DFT results

Crystal  Symmetry  Case  Functional  Result
beta-Si3N4  P63/m  Ti on Si's site next to interstitial H, charge -2, Cs symmetry  RPBE at r2SCAN's lattice  ⟨d(H–Si)⟩ (defect H, 2 neighbors, 84-site cell, 1 k-point) 1.756 Å
diamond cubic Si  Fd-3m  interstitial H, charge +1, D3d symmetry  r2SCAN  ⟨d(H–Si)⟩ (defect H, 2 neighbors, 64-site cell, 1 k-point) 1.578 Å; net μ_spin 0 μ_B